| crystal | system | theory | remark | transition-state energy above the adsorbed reactants [eV] | energy of the transition state with respect to the infinitely separated reactants [eV] | reverse activation energy relative to the adsorbed products [eV] | overall barrier height including desorption, max(E_j − E_i) over all states i and later states j [eV] |
|---|---|---|---|---|---|---|---|
| α-cristobalite SiO₂(101) surface with 4.9 single silanol groups/nm² | reaction O-SnMe(NMe2)2* + NH3 → O-SnMe(NH2)(NMe2)* + HNMe2 (co-reactant's ligand exchange; following O-H* + SnMe(NMe2)3 → O-SnMe(NMe2)2* + HNMe2; the grafted Sn is bonded to one O of the surface), 1.63 nm² supercell | RPBE//r²SCAN+rVV10 | r2SCAN+rVV10 missed its lab check on barriers; a barrierless path may exist | 0.89 | 0.54 | 0.65 | 0.89 |